Simulation summary

* Cs3Na2Cl5 [P4/mmm]: PET-MAD-S 1.6 (machine-learned potential) formation enthalpy -2.07 eV per atom
* tetragonal CsInCl₄ [P4₂/nmc], biaxially strained by -2.25% in the (001) plane: GGA-PBEsol unit-cell edge length a 7.025 angstrom, unit-cell parameter c 8.833 angstrom, mass per unit volume 2.968 g/cm^3, ⟨d_NN⟩ 2.561 angstrom, shortest bond length from Cs to its first coordination sphere 3.557 angstrom, first-shell Cs bond distance (max.) 3.557 angstrom
* HfTiSi2 [Amm2], on the lattice of HfTiGe2: GGA-PBEsol calculated bandgap 0.00 eV
* AgBr [Fm-3m], on the lattice of AgCl: GGA-PBEsol Voigt–Reuss–Hill shear modulus 12.54 GPa, VRH Young's modulus 36.06 GPa, elastic tensor component C11 163.6 GPa, elastic tensor component C12 64.18 GPa, elastic tensor component C44 2.34 GPa [experimental value: unstrained AgBr (rocksalt, Fm-3m): shear modulus = 9 GPa]
* monoclinic PbCdSe₂ [Cm]: DFT-LDA (remark: doubtful) formation enthalpy -0.39 eV per atom
* rhombohedral Al₂SbAs [R3m], -2.4% (0001) biaxial strain, out-of-plane dimension fixed: MS2 (remark: doubtful: it includes the strain energy of another functional's geometry) E(ε) − E(0) 0.052 meV atom⁻¹
* cubic AlN [Fm3̄m]: r2SCAN meta-GGA conduction-band effective mass 0.39 m₀
* GaTe, two-dimensional (2D) nanosheet, at the lattice parameters of GaSe: r²SCAN+rVV10 electron affinity χ 3.55 eV
* CdCoO2 [P4/mmm]: GGA-PBEsol (remark: not the ground state) density of states N(E) averaged over approximately E_F ± 0.2 eV 1.096 states/eV per atom, mean Fermi velocity ⟨v_F⟩ 1.023 10⁵ m/s, spin polarisation near the Fermi level -98.56 %, max. atomic spin moment m_s 2.617 μ_B
* monoclinic GeSi₂O₆ [C2]: r2SCAN meta-GGA atomic volume 12.9 Å3/atom
* hexagonal CrBC [P6̄m2]: GGA-PBEsol formation enthalpy 0.18 eV per atom
* ZrS₂, two-dimensional (2D) nanosheet: WC (remark: without LO-TO splitting) ω_max(Γ) 342 cm^-1